DFT results

formula  symmetry  method  remark  alloy formation enthalpy from the P21/m parent compounds BaAgBiSe$_{3}$ and BaAgBiS$_{3}$ [meV per atom]
Ba$_{2}$Ag$_{2}$Bi$_{2}$SeS$_{5}$  Pm, No. 6  MS2  doubtful: it includes the strain energy of another functional's geometry  3.671
BaAgBiSeS$_{2}$  Pm, No. 6  MS2  doubtful: it includes the strain energy of another functional's geometry  13.86